Simulation summary

1. CHOH adsorbed on Ni/Si-terminated NiSi(010) (axes b < a < c): optB88-vdW//rev-vdW-DF2 (remark: the same calculation in rev-vdW-DF2 missed its lab check) E_f [CH4(g)/H2O(g)/H2(g) reference] 1.00 eV
2. W2C (P-31m), dissolved Ag, rich limits set by the pure elements or spontaneous vacancies, ignoring other compounds: PBEsol on r2SCAN geometries (remark: not checked against measurements) equilibrium Ea for interstitial diffusion from the ground-state site, W-rich 5.02 eV, equilibrium Ea for interstitial diffusion from the ground-state site, C-rich 5.13 eV
3. pristine TiN(100), reaction HfCl4 → HfCl3* + Cl* at a full inhibitor layer of trimethoxy(propyl)silane (bound by Si(nPr)(OMe)3 → SiC5H13O2* + CH3O*; 1.7 per nm²), lateral cell area 1.78 nm², under 10 Pa of gas: transition-state theory on r2SCAN+rVV10 (remark: not checked against measurements; from a constrained structure, not a true saddle; with estimated vibrations) log10 of the backward rate constant (s⁻¹) at 250 °C 2.9, log10 of the reaction probability at 250 °C 0.0
4. 180° domain wall on the (10-10) plane in wurtzite GaP, zigzag polarity inversion boundary (IDB*): DFT-PBEsol (remark: not checked against measurements; sensitive to the k-mesh) domain wall energy 235.3 mJ/m²